- Ba3Lu2O6 (I4/mmm, no. 139), neutral O vacancy (V_O), site 4e at 0 0 0.3, O-rich: r2SCAN formation energy 6.03 eV
- maricite-type AgMgVO4, neutral O vacancy (Vac_O), site 8d at 0.11 0.55 0.68, O-rich: r2SCAN formation energy 4.24 eV
- LaCoGe3 (I4mm, no. 107), neutral La vacancy (V_La), La-rich: r2SCAN formation energy 4.11 eV
- Ni3Sn4 (R-3m, no. 166), neutral Sn vacancy (V_Sn), site 6c at 0 0 0.2, Sn-rich: r2SCAN formation energy 1.35 eV